First-principles data

At the rev-vdW-DF2 level, the reaction Si(CH3)(N(CH3)2)* → N(CH3)2* + SiCH3* on Mo(110) shows a transition-state Si–N bond length for the bond being broken of 2.50 Å, a ν_imag of the transition state (magnitude, slab frozen) of 109 cm-1, a net Bader charge of the adsorbate at the transition state of -0.48 e and a zero-point energy correction to the forward activation energy of -0.04 eV.